Calculations on Ni3Pd5Ag2Cu2In4 [Cm, #8] with AM05 (remark: doubtful: it includes the strain energy of another functional's geometry) yield an energy of mixing ΔE_mix (reference states: Ni4AgCuIn2 and Pd4AgCuIn2, both in space group Pm) of 11.33 meV per atom.